First-principles data

NaMnW2O8 (space group P-1); r2SCAN; volume: 11.8 Å³ per atom
PtNiBa2O6 (space group P2_1/m); r2SCAN; volume: 14.4 Å³ per atom